Computed values

| crystal | space group | method | formation energy from the elements [eV per atom] |
|---|---|---|---|
| Fe3Sc2Ga3S12 | P63 | r²SCAN | -1.0 |
| MgScS2 | R-3m | r²SCAN | -1.8 |
| Ba₂CaP₂O₈ | C2/m | r²SCAN | -3.1 |
| TlAu | P6/mmm | r²SCAN | 0.0 |
| Ga₂Pt₂Y | I4/mmm | r²SCAN | -1.0 |
| GdMg6Pt3 | P-6m2 | r²SCAN | -0.6 |
| KLaPdO4 | P4/nmm | r²SCAN | -1.9 |
| CsMnTiBr6 | P312 | r2SCAN+U+rVV10 | -1.5 |
| Cr₃B₂ | P4/mbm | PBE | -0.4 |
| Rb2LiAsS4 | I-42m | r2SCAN+rVV10 | -1.0 |
| NiLiNaF₆ | P321 | r2SCAN+U | -2.3 |
| ReMoTa₂ | Fm-3m | r²SCAN | -0.4 |